DFT results

Within r²SCAN, Sr2RuNbO6 (P4/mmm, #123) (at a pressure of 4.5 GPa) (remark: doubtful) is found to have a magnetic moment per atom of 0.10 μB per atom. MoVSn2Se8 (P2/m, #10) was studied in LDA, where its D(E) averaged from about 0.4 eV below to about 0.4 eV above EF equals 0.583 states/eV per atom.